formula & space group & case & experiment & theory & remark & result \\
\hline
In$_3$Au$_2$AgO$_6$ & C2/m & - & - & the study of doping limits (r2SCAN+rVV10, against HSE06's band edges) & - & n-type doping limit below the conduction band minimum -0.07 eV \\
InSCl & R3m & - & - & r2SCAN+rVV10 & - & shear modulus G 12 GPa; E-modulus 32 GPa \\
ordered RbAgTe$_{0.5}$S$_{0.5}$ & Pmma & - & - & HSE06+D3 & - & heat of formation -0.7 eV/atom \\
WSc$_6$O$_{12}$ & R$\bar{3}$ & - & formation enthalpy -6577.2 kJ/mol & r2SCAN+rVV10 & - & heat of formation -3.6 eV/atom \\
WTa$_2$B$_2$ & Pmmn & - & - & r²SCAN & - & net spin moment 0.0 μB/atom \\
YCo3Ga2 & Cmmm & - & - & r²SCAN & - & heat of formation -0.3 eV/atom \\
AsS$_3$ & I2$_1$3 & - & - & r2SCAN+rVV10 & - & mass density 2.83 g/cm³; ΔE vs. competing phases 58 meV atom⁻¹; atomization energy per atom 3.12 eV/atom \\
(31$\bar{1}$) SiB$_{12}$C$_2$ surface & Cm & - & - & r²SCAN & may be polar & specific surface energy 3.0 J/m² \\
SnCaRb$_2$O$_4$ & Pbcm & - & - & r2SCAN+rVV10 & - & average volume per atom 16 Å^3/atom \\
(11$\bar{2}$0) Al$_3$OsCo$_2$ surface & P$\bar{3}$m1 & - & - & r²SCAN & - & work function 4.8 eV \\
Nb6GaC4 & Cmcm & interstitial He & - & r²SCAN & - & binding energy of an extra helium atom to the host lattice -3.87 eV; volume change on inserting one He atom 5.8 Å³; change in total magnetization of the cell upon insertion of one He atom 0.00 μ_B \\
SnRu$_2$Zr$_3$LaBaSe & P4/nmm & - & - & r²SCAN & - & heat of formation -1.0 eV/atom \\
V$_3$Sc$_2$C$_4$ & I4/m & H at an interstitial site & - & r²SCAN & - & binding energy of an extra hydrogen atom to the host lattice 1.29 eV; volume change on inserting one H atom -0.5 Å³; change in total magnetization of the cell upon insertion of one H atom 0.00 μ_B \\
titanium monosulfide (TiS) & R3m & - & - & r2SCAN+rVV10 & the magnetic order is undecided & max. atomic moment 0.50 μ_B; volume magnetization μ$_{0M}$ 0.00 T; modulus of the electron spin polarization P(E$_F$) 0.00 %; energy gain of the FM state over the most stable alternative spin configuration -2 meV per magnetic atom \\
SnCa$_2$Se$_3$ & C2/m & - & - & r²SCAN & - & mass density 4.49 g/cm³; ΔE vs. competing phases 50 meV atom⁻¹; atomization energy per atom 4.15 eV/atom \\
CoSiTe & P21/c & (001) surface, no spin & - & r2SCAN+rVV10 & - & specific surface energy 1.2 J/m² \\